Task: estimate the PBEsol on r2SCAN+rVV10 geometries result for rock-salt MgO with 2 Al for Mg and 2 Li for Mg in 16 formula units (lowest arrangement found, stress-free, space group P4/mmm, pseudocubic axes a ≤ b ≤ c) (remark: not checked against measurements).
Answer: mean Born effective charge of Mg along a 1.94 e, mean Born effective charge of Mg along b 1.96 e, mean Born effective charge of Mg along c 1.96 e, mean Born effective charge of Li along a 1.05 e, mean Born effective charge of Li along b 1.13 e and mean Born effective charge of Li along c 1.13 e